Ti₃Co₃Ge₂Si in P-6, hexagonal by r²SCAN -> density of states within about 0.2 eV of the Fermi energy 0.692 states/eV per atom
MnCo₂ in P-3m1, trigonal by GGA-PBE -> density of states within about 0.2 eV of the Fermi energy 1.636 states/eV per atom, mean carrier speed at the Fermi energy 2.736 10⁵ m/s
W₂MoGe₃Si₃ in I4mm, tetragonal, (001) plane strained biaxially by -2% by GGA-PBEsol -> density of states within about 0.2 eV of the Fermi energy 0.211 states/eV per atom, strain energy Es 17.46 meV atom⁻¹, mean biaxial stress (tension positive) -9.945 GPa
Fe₄N in P-43m, cubic by GGA-PBE -> density of states within about 0.2 eV of the Fermi energy 1.228 states/eV per atom, near-EF spin polarization -44.49 %, maximum site-projected spin moment 2.186 Bohr magnetons [measured: Fe4N (γ' antiperovskite, Pm-3m): ordered moment 2.01 μB (for Fe, face-centre site Fe II)]
NbMoS₃Se in P3m1, trigonal, (0001) plane strained biaxially by +3.6% by GFN1-xTB (tight binding) -> density of states within about 0.2 eV of the Fermi energy 0.798 states/eV per atom, strain energy Es 20.83 meV atom⁻¹, mean biaxial stress (tension positive) 4.923 GPa
YSc in P-6m2, hexagonal, +1.5% [0001] uniaxial strain, lateral dimensions fixed by rSCAN -> density of states within about 0.2 eV of the Fermi energy 1.857 states/eV per atom, mean carrier speed at the Fermi energy 2.597 10⁵ m/s
WTiSi₂ in Pmc2₁, orthorhombic by WC+SOC -> density of states within about 0.2 eV of the Fermi energy 0.716 states/eV per atom
HoIr₂Sn₂ in I4/mmm, tetragonal, keeping the HoFe₂Sn₂ lattice by GGA-PBEsol -> density of states within about 0.2 eV of the Fermi energy 1.189 states/eV per atom, near-EF spin polarization -58.95 %, maximum site-projected spin moment 3.476 Bohr magnetons
CuO in P4₂/mmc, tetragonal, (001) plane strained biaxially by -0.8% by r²SCAN -> density of states within about 0.2 eV of the Fermi energy 0.543 states/eV per atom, mean carrier speed at the Fermi energy 3.055 10⁵ m/s, strain energy Es 1.027 meV atom⁻¹, mean biaxial stress (tension positive) -1.621 GPa
Li₂AgSn in F-43m, cubic by r²SCAN -> density of states within about 0.2 eV of the Fermi energy 0.264 states/eV per atom, mean carrier speed at the Fermi energy 10.21 10⁵ m/s
orthorhombic Cu₂GeSe₃, ε_biax = +1% in the (001) plane, all other strains zero by LDA -> density of states within about 0.2 eV of the Fermi energy 0.176 states/eV per atom, strain energy Es 2.227 meV atom⁻¹, mean biaxial stress (tension positive) 1.622 GPa
AgO₂ in Cmcm, orthorhombic, keeping the CuO₂ lattice by PBE+D3(BJ) -> density of states within about 0.2 eV of the Fermi energy 0.556 states/eV per atom
ThPt₂Ge₂ in P4/nmm, tetragonal, (001) plane strained biaxially by +2% by AM05 -> density of states within about 0.2 eV of the Fermi energy 0.423 states/eV per atom
HgAsSe₂ in R-3m, rhombohedral, keeping the HgSbSe₂ lattice by GGA-PBE -> density of states within about 0.2 eV of the Fermi energy 0.544 states/eV per atom, mean carrier speed at the Fermi energy 6.238 10⁵ m/s
Ti2SiGe in C2/m, -1% biaxial strain in the (001) plane by r²SCAN -> density of states within about 0.2 eV of the Fermi energy 0.535 states/eV per atom, strain energy Es 2.421 meV atom⁻¹, mean biaxial stress (tension positive) -2.314 GPa
Cd₃Zn₂S₅ in I4/mmm, tetragonal, keeping the Mg₃Zn₂S₅ lattice by LDA (remark: doubtful) -> density of states within about 0.2 eV of the Fermi energy 0.108 states/eV per atom
B2 MgRh by GGA-PBE -> density of states within about 0.2 eV of the Fermi energy 0.628 states/eV per atom, mean carrier speed at the Fermi energy 5.952 10⁵ m/s, Voigt–Reuss–Hill shear modulus 58.17 GPa, aggregate Young's modulus Y (VRH) 149.7 GPa, elastic stiffness c11 171.5 GPa, elastic stiffness c12 90.04 GPa
Eu₃PBi in P-6m2, hexagonal by LDA -> density of states within about 0.2 eV of the Fermi energy 1.142 states/eV per atom, near-EF spin polarization 95.54 %, maximum site-projected spin moment 6.789 Bohr magnetons
TaNb₄P₅ in Amm2, orthorhombic by r²SCAN -> density of states within about 0.2 eV of the Fermi energy 0.190 states/eV per atom
PtAg₃Sn₄ in P2/m, monoclinic by LDA -> density of states within about 0.2 eV of the Fermi energy 0.360 states/eV per atom
VSeTe in P-6m2, hexagonal, (0001) plane strained biaxially by -1.2% by LDA -> density of states within about 0.2 eV of the Fermi energy 0.870 states/eV per atom, near-EF spin polarization -17.93 %, maximum site-projected spin moment 0.643 Bohr magnetons
Nb2AsP in Imm2, -0.5% uniaxial strain along [100] by GGA-PBE (remark: doubtful) -> density of states within about 0.2 eV of the Fermi energy 0.185 states/eV per atom
Sr₂MgReS₆ in Fm-3m, cubic, starting from the Fm-3m structure by GGA-PBEsol -> density of states within about 0.2 eV of the Fermi energy 0.646 states/eV per atom
NaZn₂Ge₂ in I4/mmm, tetragonal, -1% strain applied along the [001] axis by PBE+D3(BJ) -> density of states within about 0.2 eV of the Fermi energy 0.195 states/eV per atom, strain energy Es 0.760 meV atom⁻¹, uniaxial stress (+ tensile, − compressive) -1.148 GPa